bare W(110), reaction Co(C5H5)(CO)* → Co(C5H5)* + CO* (further dissociation; following CoCp(CO)2 → Co(C5H5)(CO)* + CO*; the grafted Co is bonded to four W of the surface), 1.13 nm² cell by rev-vdW-DF2//r²SCAN+rVV10 (remark: not checked against measurements; its electronic state is in doubt) -> activation energy E_a 0.46 eV
H-terminated diamond(111) with one H on each top C atom, reaction C-H* + ZnEt2 → C-ZnEt* + C2H6 (ligand exchange on a hydrogen-ended surface), 0.88 nm² cell by ωB97M-V//r²SCAN+rVV10 with a CCSD(T) cluster correction (remark: not checked against measurements) -> activation energy with respect to the adsorbed reactant 2.83 eV, transition-state energy relative to the separated reactants 2.26 eV, reverse barrier height with respect to the products in their adsorbed state 2.81 eV, E_a,overall incl. desorption (largest energy increase from any state to a later one) 2.83 eV
α-cristobalite SiO2(101) with a single-silanol density of 4.9 nm⁻², reaction O-AlMe2* + MeNH2 → O-AlMe(NHMe)* + CH4 (co-reactant's ligand exchange; following O-H* + AlMe3 → O-AlMe2* + CH4; the grafted Al is bonded to one O and one OH of the surface), 1.63 nm² cell by RPBE//r²SCAN+rVV10 (remark: r2SCAN+rVV10 missed its lab check on barriers) -> ΔE‡ relative to the adsorbed reactants 1.06 eV, transition-state energy relative to the separated reactants 0.22 eV, back-reaction barrier from the surface-bound products 0.43 eV
glassy GeSe, reaction Ge-Se + NH3 → Ge-NH2 + H-Se of one molecule with one Ge-Se bond, mean over 3 typical bonds by rev-vdW-DF2 on r²SCAN+rVV10 geometries (remark: barely checked against measurements; a learned potential made the glass; probably about 0.2 eV too low, to judge by coupled cluster on molecules; many such bonds gave no path; at some sites the attacked bond doesn't fully break; a higher saddle may lie on the way; at some sites a higher saddle may lie on the way; at some sites it includes the molecule's move from another atom, where it may react more easily) -> energy barrier relative to the most stable pre-reaction complex at the bond 1.45 eV
clean GaN(0001) with N adatoms, strained by −1.5% in its plane, reaction 2 N (adatoms) → N2(g) (desorption of a group V dimer) at two adatoms in neighbouring hollows (bare N and bare N), not counting the cost of moving one adatom there from the 2×2 pattern, 1.02 nm² cell by rev-vdW-DF2//r²SCAN+rVV10 (remark: not checked against measurements; a spin crossing wasn't calculated; a structure isn't fully relaxed; its electronic state is in doubt; the forward barrier counts from a state in which a bond has already changed; the path was followed in a higher electronic state) -> activation barrier from an intermediate 2.74 eV
TiN(111) with a complete O monolayer in place of the next N and H on 33% of the O sites, reaction O-H* + WF6 → O-WF5* + HF (first ligand exchange), 0.93 nm² cell by RPBE//r²SCAN+rVV10 (remark: r2SCAN+rVV10 missed its lab check on barriers) -> activation energy with respect to the adsorbed reactant 1.30 eV, transition-state energy relative to the separated reactants 1.07 eV, reverse barrier height with respect to the products in their adsorbed state 0.53 eV, E_a,overall incl. desorption (largest energy increase from any state to a later one) 1.30 eV
pristine GaP(110), etch step *PH2 + *PH → *P + PH3(g) (PH3 forming from PH2 and a neighbouring PH; once the site has reacted with 3 HF), 1.25 nm² cell by rev-vdW-DF2//r²SCAN+rVV10 (remark: not checked against measurements; the initial surface may have a lower form) -> reaction barrier 0.72 eV
amorphous InGaZnO4 with a surface OH density of 6.9 nm⁻², reaction O-H* + InEt3 → O-InEt2* + C2H6 (first ligand exchange), 1.16 nm² cell by RPBE//r²SCAN+rVV10 (remark: r2SCAN+rVV10 missed its lab check on barriers; one patch of a glass that a learned potential made) -> ΔE‡ relative to the adsorbed reactants 0.32 eV, transition-state energy relative to the separated reactants 0.49 eV, back-reaction barrier from the surface-bound products 1.49 eV, overall ΔE‡ including the desorption step (greatest rise from any state to any that follows it) 0.49 eV
β-Si3N4(0001) with NH2 and NH coverages of 6.0 and 6.0 nm⁻², etch step (*N)2(*NH)Si(CF3) + HF(g) → (*N)2(*NH)SiF + CHF3(g) (HF replacing CF3), 1.50 nm² cell by rev-vdW-DF2//r²SCAN+rVV10 (remark: r2SCAN+rVV10 missed its lab check on barriers; a higher saddle may lie on the way; a lower path may exist) -> reaction barrier measured from the adsorbed initial state 2.48 eV, transition-state energy relative to the separated reactants 1.79 eV, energy barrier for the back reaction from the adsorbed product complex 3.72 eV
(100)-oriented Si0.5Ge0.5 with a 2×1 surface whose dimer atoms each carry one F, etch step (*Si)SiF3 + *Ge-F → *Si-*Ge + SiF4(g), where the two that stay were already bonded before the step (SiF4 leaving, with a neighbour's F; once the site has reacted with 2 F2), at the Si that starts bonded to F at 1.56, F at 1.58, F at 1.60 and Si at 2.33 Å, whose 2.33 Å bond breaks, 1.22 nm² cell by RPBE//r²SCAN+rVV10 (remark: r2SCAN+rVV10 missed its lab check on barriers; one random arrangement of the alloy) -> reaction barrier 0.79 eV
InF3 (01-12), ligand transfer F* + SiCl(CH3)3 → Cl* + SiF(CH3)3, which hands Cl to a top In atom (originally bonded to 6 F), 1.17 nm² cell by HSE06-D3(BJ)//r²SCAN+rVV10 (remark: r2SCAN+rVV10 missed its lab check on barriers) -> reaction barrier with respect to the adsorbed reactant 0.26 eV, transition-state energy relative to the separated reactants -0.18 eV, energy barrier of the back reaction from the adsorbed products 1.13 eV
H-passivated Si(111) with a single H on every outermost Si atom, reaction Si-H* + Zr(NMe2)4 → Si-Zr(NMe2)3* + HNMe2 (ligand exchange on a hydrogen-ended surface), 1.15 nm² cell by rev-vdW-DF2//r²SCAN+rVV10 (remark: not checked against measurements; a lower path may exist) -> ΔE‡ relative to the adsorbed reactants 0.51 eV, transition-state energy relative to the separated reactants -0.13 eV, back-reaction barrier from the surface-bound products 0.43 eV, overall ΔE‡ including the desorption step (greatest rise from any state to any that follows it) 0.51 eV